Within PBE0, F₄MgSr (P2₁) (based on the r2SCAN crystal structure) is found to have a calculated least direct gap of 9.86 eV.